{"compound": "FeCl2", "space_group": "C2/m", "method": "rVV10", "remark": "not the ground state", "average Fe-site bond length (6 nearest neighbors) [angstrom]": 2.486}
{"compound": "TaFePb2Si2", "space_group": "C2/m", "method": "GGA-PBEsol", "average Fe-site bond length (6 nearest neighbors) [angstrom]": 2.811}
{"compound": "LiFeAs2O7", "space_group": "C2", "method": "GGA-PBEsol", "average Fe-site bond length (6 nearest neighbors) [angstrom]": 1.999}